We ran DD-PBE0 on HSE06 geometries on In on the Hf site in HfO<sub>2</sub> (hafnium(IV) oxide) in Pca2<sub>1</sub> (charge +1, spin 1, about C1 symmetry) (remark: a lower, rearranged state exists; the electron may be partly the host's own) and found that its total spin population on the Hf atoms is -0.07 electrons, its total spin population on the In atoms is 0.00 electrons and its total spin population on the O atoms is 2.07 electrons.